Calculated properties

Within HSE06, the (101) surface of α-CuAlBr₄ (P4̄2c, #112) (5.0-Å-thick slab) is found to have an ionization potential of 7.20 eV.

The (100) surface of ZnIn₂SnSb₄ (I4̄2m, #121) (6.4-Å-thick slab) was studied in LDA, where its ionization potential equals 4.87 eV.

Within LDA, the (101) surface of LiYS₂ (I4₁/amd, #141) (9.7-Å-thick slab) is found to have an ionization potential of 6.06 eV.

Within LDA, a neutral S-on-Te antisite (site 4 of 4) in a sheet of Ga6Te4SeS (60-atom cell) (remark: doubtful) is found to have an ionization potential of 5.48 eV.

Within HSE06, the (110) surface of Mg₃BN₃ (P4/mmm, #123) (8.7-Å-thick slab) is found to have an ionization potential of 4.38 eV.

The (010) surface of orthorhombic KCNS (6.6-Å-thick slab) was studied in HSE06@PBE, where its ionization potential equals 6.88 eV.

Within HSE06, a (010)-cut slab of BeZnS₂ (film thickness ~7 Å, {110}-oriented with respect to the parent cubic axes, Se in place of the outermost S) is found to have an ionization potential of 6.62 eV.

The (112̄0) surface of K₆O₂Se (P3̄1m, #162) (10.3-Å-thick slab) was studied in LDA, where its ionization potential equals 1.83 eV.